DFT results

Task: estimate the DD-PBE0 on HSE06 geometries result for the tungsten-lanthanum pair (W<sub>Hf</sub>–La<sub>Hf</sub>) in monoclinic HfO<sub>2</sub> (charge +2, spin 1/2, about C1 symmetry, nucleus: Hf with 7 O at 2.00 to 2.57 Å, 2.19 Å from the atom with the most spin) (remark: the isotropic part lacks core polarization).
Answer: isotropic ¹⁷⁷Hf hyperfine coupling a -25.2 MHz and axial ¹⁷⁷Hf hyperfine coupling b (A∥ = a + 2b) 0.94 MHz